r2SCAN+rVV10 predicts that the etch step (*Ge)3GeI + I2(g) → (*Ge)2GeI2 + *GeI (I2 breaking the Ge-Ge back bond) on Ge(111), with one H on each top Ge atom (1.25 nm² cell) (remark: not checked against measurements) has a binding energy of the reactant on the surface before reaction (negative if bound) of -0.43 eV.
r²SCAN predicts that Y on Ta's site in TaN in P-6m2 (remark: not checked against measurements) has a dissolution energy of Y with elemental bulk Y and Ta as reference states of 1.69 eV.
rev-vdW-DF2 gives the band of the bend of OH bonded to Si (mixed with the Si-O stretch of OH bonded to Si; 2 modes per cell) at the reacting site after the step O-H* + Si(nPr)Cl3 → O-SiCl3* + C3H8 on α-cristobalite SiO₂(101) with a single-silanol density of 4.9 nm⁻² (supercell cross-section 1.6 nm²) (remark: such values missed their lab check in r2SCAN+rVV10; the product may have lower forms) an intensity-weighted mean harmonic frequency of 857 1/cm.
RPBE//rev-vdW-DF2 gives the reaction SiH2Cl2* → SiH2Cl* + Cl* on Co/Si-terminated CoSi(100) precovered with 1.3 iPr-amd per nm² (1.56 nm² cell, iPr-amd: N,N'-diisopropylacetamidinate) (remark: the barrier may be too high, as the path starts above the reactants' lowest state; the clean surface's value is doubtful; the clean surface's cell may differ in width) a ΔETS relative to the clean surface (gas-phase reference for both) of 0.78 eV.
r2SCAN+rVV10 gives the etch step *TiF + *O + HF(g) + H2O(g) → *TiF-F + *O-H + H2O(g) (HF splitting its H-F bond over TiF and O, with H2O as the proton's relay) on surface-fluorinated rutile TiO₂(110) with F coverages of 5.2 nm⁻² (terminal) and 5.2 nm⁻² (bridging) (1.15 nm^2 surface supercell) (remark: not checked against measurements; a better way to the gas may need less; a higher saddle may lie on the way; sensitive to the slab's thickness; the saddle covers only a later part of the step; the surface is metastable, as it has a lower form) an overall energy barrier, desorption included (largest energy rise from any state to any later state) of 1.50 eV.
HSE06 predicts that Cl substituting for P in gallium monophosphide (GaP) (total magnetic moment 1 μB for q = +1 and 0 μB for q = 0) (remark: one charge is never the lowest (negative U); one vibration describes it poorly; from an extrapolated curve; such barriers missed their lab check, and real ones can be far lower) has a height of the crossing point above the initial-state minimum in the configuration coordinate diagram, hole capture at q = 0 of 0.00 eV.
LDA on r2SCAN+rVV10 geometries gives an isolated slab with 8 metal-atom layers built from bulk ferroelectric Pca21 Hf₀.₅Zr₀.₅O₂ in the (101) orientation (polar axis along c, alternating Hf and Zr planes, 3 H₂O adsorbed on each surface and 1 H⁺ transferred from the positive to the negative surface per 37 Å² cell) (remark: not checked against measurements; the bare film is only metastable) a cumulative H₂O adsorption energy per cell on the initially bare film (negative if energetically favoured) of -11.520 eV.
DD-PBE0 on r2SCAN geometries gives an Mo atom inserted into amorphous As₂Se₃ (charge state q = +1, electron chemical potential at midgap, average over the cells' most stable sites) (remark: not checked against measurements; a learned potential made the glass; the guest binds to a flaw of the glass in some cells) an insertion energy relative to an isolated Mo atom of -5.79 eV.